Calculated properties

According to RPBE on r²SCAN+rVV10 geometries, the short-circuited Mo(110)/Pca2_1-Hf0.5Zr0.5O2(001)/Mo(110) heterostructure (8 cation planes thick, ordered alloy, bcc Mo strained to fit the film, abrupt single-domain model, polarization counted from cubic fluorite, with 1/2 O removed and 1/2 F added for each outermost cation at its top interface, at the top electrode) (remark: the same calculation in r2SCAN+rVV10 missed its lab check; includes any change in the interface's bonding) has a ΔφBn on switching P from pointing toward the electrode to pointing away from it of 0.03 eV.